Within rev-vdW-DF2, SiH2Cl2 adsorbed on Ni/Si-terminated NiSi(111) precovered with 1.3 iPr-amd per nm² (1.54 nm² cell, iPr-amd: N,N'-diisopropylacetamidinate) (remark: this method missed its lab check on clean surfaces; the clean surface's cell may differ in width) is found to have a change in adsorption energy relative to the clean surface (positive = weaker binding) of -0.13 eV.